crystal, system, functional, remark, 200 K lattice thermal conductivity [W m-1 K-1], 400 K lattice thermal conductivity [W m-1 K-1], 600 K lattice thermal conductivity [W m-1 K-1]
monoclinic Ga2O3, "Mn dopant on a Ga site, octahedral Ga site, neutral, 4 unpaired electrons, 1e20 defects/cm³, averaged over directions", PBEsol (partly with r2SCAN force constants) + T-matrix and Boltzmann transport, the same calculation in r2SCAN missed its lab check; leaves out scattering by the defect's spin or reorientation, 26.4, 11.8, 7.66